With r²SCAN, we obtain for TlNiMnSe3 in P21/m a Tl 6s partial density of states at the Fermi level per eV per Tl atom of 0.050, a Tl 6p partial density of states at the Fermi level per eV per Tl atom of 0.14, a Ni 3d partial density of states at the Fermi level per eV per Ni atom of 0.76, a Mn 3d partial density of states at the Fermi level per eV per Mn atom of 0.32 and a Se 4p partial density of states at the Fermi level per eV per Se atom of 0.43.
With r²SCAN, we obtain for monoclinic Sc$_5$Se$_2$ in C2/c an E$_f$ of -0.97 eV atom⁻¹.
With r²SCAN, we obtain for tetragonal Ti$_5$MoZn$_2$ in I4/mmm an electric field gradient V$_{zz}$ at Mo of 7.74 ×10²¹ V/m², an electric field gradient asymmetry η at the molybdenum nucleus of 0.00, a Mo NQCC (absolute value) of 4.12 MHz, a highest NQR transition frequency for Mo of 1.24 MHz, an electric field gradient V$_{zz}$ at Zn of -3.64 ×10²¹ V/m² and an electric field gradient asymmetry η at the zinc nucleus of 0.00.
Calculations on RhV2S4 in C2/m with r²SCAN yield a DOS(E$_F$) of 0.46 per eV per atom.
Calculations on monoclinic Zr$_2$PtGe$_2$ in C2/m with r²SCAN yield an elastic constant C$_{44}$ of 89.9 GPa, an elastic constant C$_{55}$ of 67.1 GPa, an elastic constant C$_{66}$ of 75.5 GPa, an elastic constant C$_{15}$ of 0.7 GPa, an elastic constant C$_{25}$ of 14.7 GPa and an elastic constant C$_{35}$ of 15.8 GPa.
Calculations on monoclinic BiMoO$_4$Cl in C2/m with r2SCAN with spin–orbit coupling yield a VB spin splitting of 0.00 meV, a linear spin-splitting coefficient for holes of 0.00 eV Å, a CB spin splitting of 0.00 meV and a conduction-band spin-splitting coefficient α of 0.00 eV Å.
With r2SCAN+U, we obtain for triclinic CaLa$_2$CrO$_6$ in P$\bar{1}$ a splitting between the top valence band and the next same-spin band of 0.01 eV.
With r²SCAN, we obtain for tetragonal Y$_2$MgRh$_5$Ge$_2$ in P4/mbm an electron occupation of the 4d subshell per yttrium atom of 2.0, a centre of gravity of the occupied Y 4d states with respect to the Fermi energy of -2.88 eV, an electron occupation of the 4d subshell per rhodium atom of 8.5, a centre of gravity of the occupied Rh 4d states with respect to the Fermi energy of -2.59 eV, an electron occupation of the 4s subshell per germanium atom of 1.3 and a centre of gravity of the occupied Ge 4s states with respect to the Fermi energy of -10.01 eV.
With r2SCAN with spin–orbit coupling, we obtain for rhombohedral CsAtO$_3$ in R3m a VB spin splitting of 260 meV, a linear spin-splitting coefficient for holes of 1.2 eV Å, a CB spin splitting of 630 meV and a conduction-band spin-splitting coefficient α of 2.7 eV Å.
With r2SCAN+rVV10, we obtain for RbNpSn2Br8 in P2/m a Np-site μ$_{spin}$ magnitude (incl. SOC) of 3.62 μB and a total spin magnetic moment with spin-orbit coupling of 3.88 μB per formula unit.
With r²SCAN, we obtain for CaMg2S3 in P-3m1 an energy offset between the first and second valence bands of 0.03 eV.
With r²SCAN, we obtain for hexagonal Th$_2$PtP$_2$ in P6$_3$/mmc an absorptive part of the interband relative permittivity at 3 eV of 9.9 and an absorptive part of the interband relative permittivity at 5 eV of 13.